Calculations on a free-standing 1.13 nm thick (10-11) film of TaSi2 (space group P6222) (29 atomic layers, both faces Si-terminated and cut 0.67 Å above the next Si layer, 300 K, current along [11-2-3]) with RPBE on rescaled r2SCAN geometries (remark: not checked against measurements) yield a ballistic conductance per width (Fermi level shifted by -0.2 eV) of 3.88 G₀/nm, a ballistic conductance per width (Fermi level shifted by -0.1 eV) of 3.86 G₀/nm, a ballistic conductance per width (Fermi level shifted by +0.1 eV) of 3.09 G₀/nm and a ballistic conductance per width (Fermi level shifted by +0.2 eV) of 2.78 G₀/nm. Calculations on a free-standing 2.99 nm thick (0001) film of Ru (space group P63/mmc) (14 atomic layers, with 7.9 H atoms/nm² adsorbed in an ordered layer on the top face, 300 K, current along [11-20]) with RPBE on rescaled r2SCAN geometries (remark: not checked against measurements) yield a ballistic conductance per width of 53.5 G₀/nm, a ballistic conductance per cross-sectional area of 1.38 ×10¹⁵ S/m², a ratio to the bulk's ballistic conductance per area of 0.959, a ratio to the bulk's conductivity (at the same constant relaxation time) of 0.788 and a ratio to the clean film's ballistic conductance (along the same crystal direction) of 0.930. Calculations on an isolated 1.1 nm thick (110) slab of tetragonal Os2Al3 (space group I4/mmm) (5-layer slab at 300 K, current in the [1-10] direction) with PBEsol + non-self-consistent spin-orbit coupling on rescaled r2SCAN geometries (remark: not checked against measurements) yield a ballistic conductance per width of 7.12 G₀/nm, a ballistic conductance per cross-sectional area of 0.503 ×10¹⁵ S/m², a ratio to the bulk's ballistic conductance per area of 0.907 and a ratio to the bulk's conductivity (at the same constant relaxation time) of 0.478. Calculations on an isolated 0.42 nm thick (110) slab of cubic PtAl2 (space group Fm-3m) (2-layer slab at 300 K, current in the [1-10] direction) with PBEsol + non-self-consistent spin-orbit coupling on rescaled r2SCAN geometries (remark: not checked against measurements) yield a ballistic conductance per width (Fermi level shifted by -0.2 eV) of 3.79 G₀/nm, a ballistic conductance per width (Fermi level shifted by -0.1 eV) of 3.07 G₀/nm, a ballistic conductance per width (Fermi level shifted by +0.1 eV) of 4.49 G₀/nm and a ballistic conductance per width (Fermi level shifted by +0.2 eV) of 4.14 G₀/nm.